Simulation summary

Compound, Space group, Case, Theory, E_vac − EF [eV]
AgSn2SbTe2Se2(021) surface, Cmmm, -, r²SCAN+rVV10, 4.24
BaPt3Zn2, Cmmm, (041) surface, r²SCAN+rVV10, 3.43
Ti3GaC(110) surface, Pm-3m, -, r²SCAN, 2.65
ScW4C5(10-12) surface, P63/mmc, -, r²SCAN, 4.89
B2 MnNi(210) surface, -, -, r²SCAN, 4.19
MnAg3(112) surface, I4/mmm, -, r²SCAN, 4.20
Na4Pd2O, I4/mmm, (105) surface, r²SCAN, 2.49
Na4Eu(CN2)3(100) surface, Im-3m, -, r²SCAN, 1.90